## Pd2AuNi3Cr2 (Fmmm)
DFT-PBEsol results
N(E) within ~0.4 eV of EF: 1.155 states/eV per atom
spin polarization near the Fermi level: 70.12 %
G_VRH: 94.36 GPa
Young's modulus (Voigt–Reuss–Hill average): 243.9 GPa
highest zone-center phonon frequency of the computed cell: 286.9 cm^-1
maximum site-projected spin moment: 2.716 μ_B

## ordered WGe0.5Si1.5 (P4/nmm)
HISS results
N(E) within ~0.4 eV of EF: 0.074 states/eV per atom

## LaCuAl3 (Fmm2)
SG4 results
N(E) within ~0.4 eV of EF: 0.306 states/eV per atom

## W2TiMoTe8 (P-6m2), -0.75% uniaxial strain along [11-20]
r2SCAN+SOC results
N(E) within ~0.4 eV of EF: 0.224 states/eV per atom

## ReNb2ZrS8 (P3m1)
DFT (LDA) results
N(E) within ~0.4 eV of EF: 0.617 states/eV per atom
maximum site-projected spin moment: 0.001 μ_B

## PdSi2 (Fm-3m)
OFR2 results
N(E) within ~0.4 eV of EF: 0.291 states/eV per atom

## L10 PdMn (P4/mmm), [001] axis strained uniaxially by +3%
r2SCAN+SOC results
N(E) within ~0.4 eV of EF: 0.344 states/eV per atom
maximum site-projected spin moment: 4.128 μ_B
largest orbital moment magnitude on any atom: 0.005 μ_B
measured: unstrained PdMn (CuAuI type, P4/mmm): ordered moment = 4.4 μB (for Mn, 298 K, neutron diffraction)

## Lu6P3TeSe2 (C2/m)
DFT (LDA) results
N(E) within ~0.4 eV of EF: 0.319 states/eV per atom